[r2SCAN meta-GGA] Fe₄Co₃ (I4/mmm): magnetic moment = 2.4 μB per atom
[r2SCAN meta-GGA] Li₂GaAlSi₂ (P-4m2): magnetic moment = 0.0 μB per atom